anti-Ruddlesden-Popper Ca4Sb2O [I4/mmm] by r2SCAN+rVV10 => formation energy from the elements -1.88 eV/atom
tetragonal Ag2 Pd5 Sb1 [I4/mmm] by r²SCAN => formation energy from the elements -0.25 eV/atom
TlNiO3 [Pnma] by r2SCAN+U => formation energy from the elements -0.88 eV/atom
tetragonal Ca1 In5 Mn1 [P4/mmm] by r²SCAN => formation energy from the elements -0.26 eV/atom
monoclinic CmAsS [P21/m] by r²SCAN => formation energy from the elements -1.70 eV/atom
monoclinic Ac1 Ag1 S2 [P21/c] by r²SCAN => formation energy from the elements -1.68 eV/atom
triclinic Al1 O3 V1 [P-1] by r2SCAN+U => formation energy from the elements -2.93 eV/atom
monoclinic Ag1 Bi3 Te5 [C2/m] by r2SCAN+rVV10 => formation energy from the elements -0.21 eV/atom
SbO(PO4) [P212121] by r²SCAN => formation energy from the elements -1.93 eV/atom
tetragonal Al1 Ca2 Mg1 [P4/mmm] by r²SCAN => formation energy from the elements -0.15 eV/atom
tetragonal Ga5 Mo1 Sc2 [I4mm] by r²SCAN => formation energy from the elements -0.43 eV/atom
tetragonal Ge1 Rh6 V1 [P4/mmm] by r²SCAN => formation energy from the elements -0.35 eV/atom
BaIrGa4 [Pmma] by r²SCAN => formation energy from the elements -0.52 eV/atom
triclinic C10H7Br5O [P-1] by r2SCAN+rVV10 => formation energy from the elements -0.05 eV/atom
Sr8PtAg2 [C2/m] by r²SCAN => formation energy from the elements -0.29 eV/atom
monoclinic Na3 Se6 Ta1 Tl2 [C2/m] by r2SCAN+rVV10 => formation energy from the elements -0.88 eV/atom